| crystal | space group | theory | platinum 5d occupation number per atom | platinum 5d band centre (filled states only, Fermi level at zero) [eV] | copper 3d occupation number per atom | copper 3d band centre (filled states only, Fermi level at zero) [eV] |
|---|---|---|---|---|---|---|
| Pt2Cu3 | R-3m | DFT (r2SCAN) | 9.1 | -3.62 | 9.8 | -2.56 |